Computed values

With r2SCAN+rVV10, we obtain for the (010) surface of Ag2CrTe4 (Imma) (ending in half a plane of Ag over Te) a vacuum work function of 5.0 eV.
Calculations on a (10-11)-oriented zirconium thallium carbide MAX phase surface (Zr-terminated, with C beneath) with DFT (r2SCAN) yield a vacuum work function of 3.2 eV.